When bismuth-doped SnO2 (space group P42/mnm) with 4.17% of the tin substituted (1.1×10²¹ dopant atoms/cm³) (periodic neutral impurities, r2SCAN lattice of the undoped host, spin-orbit coupling neglected) is calculated with LAK on r2SCAN geometries (remark: not checked against measurements; its carriers are neither clearly free nor bound), the computed centre of gravity of the minority-spin impurity band in the band gap above the top of the valence band is 2.11 eV, the computed E_min − E_V for the minority-spin impurity band in the band gap is 1.62 eV, the computed upper edge of the minority-spin impurity band in the gap, measured from the valence band maximum is 2.24 eV, the occupation of the minority-spin impurity band in the band gap is 0.0 %, the weight of the minority-spin in-gap impurity states on the Bi site is 30 % and the total projected weight on Bi's neighbors of the in-gap impurity states in the minority spin channel is 43 %.
When 4H-SiC (P63mc) with B on 6.25% of the C sites (3.0×10²¹ cm⁻³) (periodic array of neutral dopants, site beside 4 Si (quasi-cubic), at the undoped r2SCAN lattice, site symmetry 3m, no spin-orbit coupling) is calculated with LAK on r2SCAN geometries (remark: not checked against measurements; another form is close in energy, and other methods may prefer it; its carriers are neither clearly free nor bound; the valence band edge is ill-defined), the computed centre of gravity of the minority-spin impurity band in the band gap above the top of the valence band is 0.32 eV, the computed E_min − E_V for the minority-spin impurity band in the band gap is -0.25 eV, the computed upper edge of the minority-spin impurity band in the gap, measured from the valence band maximum is 0.91 eV, the occupation of the minority-spin impurity band in the band gap is 41 %, the weight of the minority-spin in-gap impurity states on the B site is 27 % and the total projected weight on B's neighbors of the in-gap impurity states in the minority spin channel is 29 %.
We ran TASK on r2SCAN geometries on Ge-doped GaN (P63mc, 2.08% of N sites substituted, 9.2×10²⁰ cm⁻³) (periodic neutral impurities, r2SCAN lattice of the undoped host, spin-orbit coupling neglected) (remark: not checked against measurements; the valence band edge is ill-defined) and found that its computed centre of gravity of the minority-spin impurity band in the band gap above the top of the valence band is 1.06 eV, its computed E_min − E_V for the minority-spin impurity band in the band gap is 0.83 eV, its computed upper edge of the minority-spin impurity band in the gap, measured from the valence band maximum is 1.22 eV, its occupation of the minority-spin impurity band in the band gap is 67 %, its weight of the minority-spin in-gap impurity states on the Ge site is 30 % and its total projected weight on Ge's neighbors of the in-gap impurity states in the minority spin channel is 24 %.
When GaAs (F-43m) with C on 6.25% of the Ga sites (1.4×10²¹ cm⁻³) (periodic array of neutral dopants, at the undoped r2SCAN lattice, no spin-orbit coupling) is calculated with LAK on r2SCAN geometries (remark: not checked against measurements; its carriers are neither clearly free nor bound), the computed centre of gravity of the minority-spin impurity band in the band gap above the top of the valence band is 1.30 eV, the computed E_min − E_V for the minority-spin impurity band in the band gap is 0.59 eV, the computed upper edge of the minority-spin impurity band in the gap, measured from the valence band maximum is 1.49 eV, the occupation of the minority-spin impurity band in the band gap is 35 %, the weight of the minority-spin in-gap impurity states on the C site is 18 % and the total projected weight on C's neighbors of the in-gap impurity states in the minority spin channel is 33 %.
We ran LAK on r2SCAN+rVV10 geometries on 2H-stacked WSe2 (P63/mmc) in which nitrogen substitutes for 2.08% of the selenium atoms (impurity density 6.7×10²⁰ cm⁻³) (bulk layered host at its undoped r2SCAN+rVV10 lattice constants, regularly spaced neutral dopants, without spin-orbit effects) (remark: not checked against measurements; its carriers are neither clearly free nor bound; the valence band edge is ill-defined) and found that its computed centre of gravity of the minority-spin impurity band in the band gap above the top of the valence band is 0.12 eV, its computed E_min − E_V for the minority-spin impurity band in the band gap is 0.00 eV, its computed upper edge of the minority-spin impurity band in the gap, measured from the valence band maximum is 0.28 eV, its occupation of the minority-spin impurity band in the band gap is 13 %, its weight of the minority-spin in-gap impurity states on the N site is 12 % and its total projected weight on N's neighbors of the in-gap impurity states in the minority spin channel is 16 %.
We ran DFT-r2SCAN on cubic SiC (3C, F-43m) doped with 4.5×10²⁰ cm⁻³ In (0.926% of the Si sites) (periodic neutral impurities, r2SCAN lattice of the undoped host, spin-orbit coupling neglected) (remark: not checked against measurements; its carriers are neither clearly free nor bound; the valence band edge is ill-defined) and found that its computed centre of gravity of the minority-spin impurity band in the band gap above the top of the valence band is 0.06 eV, its computed E_min − E_V for the minority-spin impurity band in the band gap is 0.02 eV, its computed upper edge of the minority-spin impurity band in the gap, measured from the valence band maximum is 0.12 eV, its occupation of the minority-spin impurity band in the band gap is 71 %, its weight of the minority-spin in-gap impurity states on the In site is 9 % and its total projected weight on In's neighbors of the in-gap impurity states in the minority spin channel is 23 %.
When 3C-SiC (space group F-43m) doped with 1.8×10²¹ cm⁻³ N occupying 3.7% of the Si sites (non-SOC calculation, ordered array of charge-neutral dopants, undoped r2SCAN cell parameters, dopant point group 3m) is calculated with TASK on r2SCAN geometries (remark: not checked against measurements; the valence band edge is ill-defined), the computed centre of gravity of the minority-spin impurity band in the band gap above the top of the valence band is 0.32 eV, the computed E_min − E_V for the minority-spin impurity band in the band gap is -0.28 eV, the computed upper edge of the minority-spin impurity band in the gap, measured from the valence band maximum is 0.74 eV, the occupation of the minority-spin impurity band in the band gap is 100 %, the weight of the minority-spin in-gap impurity states on the N site is 18 % and the total projected weight on N's neighbors of the in-gap impurity states in the minority spin channel is 27 %.
We ran TASK on r2SCAN geometries on boron-doped 4H-SiC (P6_3mc) with [B_C] = 3.8×10²⁰ cm⁻³ (0.781% of that sublattice) (periodically repeated neutral dopants, k site coordinated by 4 Si, r2SCAN lattice constants of the pristine host, site symmetry 3m, no SOC) (remark: not checked against measurements; another form is close in energy, and other methods may prefer it; its carriers are neither clearly free nor bound; the valence band edge is ill-defined) and found that its computed centre of gravity of the minority-spin impurity band in the band gap above the top of the valence band is 0.19 eV, its computed E_min − E_V for the minority-spin impurity band in the band gap is 0.02 eV, its computed upper edge of the minority-spin impurity band in the gap, measured from the valence band maximum is 0.29 eV, its occupation of the minority-spin impurity band in the band gap is 29 %, its weight of the minority-spin in-gap impurity states on the B site is 16 % and its total projected weight on B's neighbors of the in-gap impurity states in the minority spin channel is 16 %.
When cubic SiC (3C, F-43m) doped with 7.6×10²⁰ cm⁻³ In (1.56% of the Si sites) (periodic neutral impurities, r2SCAN lattice of the undoped host, spin-orbit coupling neglected) is calculated with TASK on r2SCAN geometries (remark: not checked against measurements; its carriers are neither clearly free nor bound; the valence band edge is ill-defined), the computed centre of gravity of the minority-spin impurity band in the band gap above the top of the valence band is 0.16 eV, the computed E_min − E_V for the minority-spin impurity band in the band gap is 0.02 eV, the computed upper edge of the minority-spin impurity band in the gap, measured from the valence band maximum is 0.26 eV, the occupation of the minority-spin impurity band in the band gap is 54 %, the weight of the minority-spin in-gap impurity states on the In site is 12 % and the total projected weight on In's neighbors of the in-gap impurity states in the minority spin channel is 28 %.